{"compound": "CdZn₇S₇Se", "space_group": "P3m1, #156", "system": "substitutional bromine impurity at the selenium site, 1 out of 4", "method": "DFT (r2SCAN)", "remark": "doubtful: the moment doesn't fit the electron count, so bands are partly filled on this k-mesh", "calculated widest gap near the Fermi level [eV]": 0.923, "calculated gap between filled and empty levels [eV]": 0.000}
{"compound": "AgCd₂InS₄", "space_group": "I4̄2m, #121", "method": "hybrid DFT (HSE06)", "calculated widest gap near the Fermi level [eV]": 1.743, "calculated gap between filled and empty levels [eV]": 1.743}